crystal & space group & case & theory & result & lab value \\
\hline
MoWCo4 & F-43m, no. 216 & - & PBEsol & lattice constant a 6.529 Å & - \\
β-Si3N4 & P63/m, no. 176 & O at the N position (O_N) (site 2 of 2), 4.17% O doping & PBEsol & lattice constant a 7.660 Å; lattice constant c 2.927 Å; mean distance from the doped site to its 3 nearest neighbours 1.812 Å; change in volume per atom 0.608 % & - \\
ScVSi2S2 & P4mm, no. 99 & - & PBE & lattice constant a 3.451 Å; lattice constant c 7.777 Å & - \\
WMoSi4 & Fddd, no. 70 & Cr at the Mo position (Cr_Mo), 1 out of 4 & PBEsol & lattice constant a 6.367 Å; lattice constant b 6.372 Å; lattice constant c 15.57 Å; mean distance from the doped site to its 10 nearest neighbours 2.561 Å; change in volume per atom -1.325 % & - \\
hcp Y & P63/mmc, no. 194 & substitutional La (La_Y), 1 out of 36 & PBEsol & lattice constant a 3.600 Å; lattice constant c 5.581 Å; mean distance from the doped site to its 12 nearest neighbours 3.559 Å; change in volume per atom 0.368 % & - \\
AgSn2 & Fm-3m, no. 225 & Ga at the Sn position (Ga_Sn), 1 out of 16 & r2SCAN & lattice constant a 6.707 Å; mean distance from the doped site to its 4 nearest neighbours 2.823 Å; change in volume per atom -1.406 % & - \\
InSb & - & (110) film, about 12 Å thick & PBE & lattice constant a 4.693 Å; lattice constant b 6.636 Å; mean distance to the nearest neighbour 2.859 Å; height between the outermost atoms 9.926 Å & - \\
BaSr2O3 & P-3m1, no. 164 & - & PBEsol & lattice constant a 3.704 Å; lattice constant c 9.121 Å & - \\
Ga2PSb & R3m, no. 160 & Cd at the Ga position (Cd_Ga) (next to 1 P and 3 Sb), 7.14% Cd doping & r2SCAN & lattice constant a 4.083 Å; lattice constant c 20.47 Å; mean distance from the doped site to its 4 nearest neighbours 2.647 Å; change in volume per atom 0.870 % & - \\
Mo3InTe3 & P63/m & Se substituting for Te, 8.33% Se & PBE & lattice constant a 9.651 Å; lattice constant c 4.595 Å; mean distance from the doped site to its 4 nearest neighbours 2.667 Å; change in volume per atom -0.297 % & - \\
C11b Cr2Al & I4/mmm, no. 139 & Si at the Al position (Si_Al), 1 out of 9 & PBE & lattice constant a 2.953 Å; lattice constant c 8.579 Å; mean distance from the doped site to its 14 nearest neighbours 2.707 Å; change in volume per atom -1.079 % & - \\
ZnIn2Te4 & I-4 & - & PBEsol & lattice constant a 6.102 Å; lattice constant c 12.31 Å & a = 6.122, c = 12.24 Å (defect chalcopyrite, 298 K) \\